DFT results

Gd1 P2 Pd2 (#139), (100) slab, film thickness 8.2 Å | PBE+U (remark: doubtful: it includes the strain energy of another functional's geometry) | surface energy 1.12 J m⁻²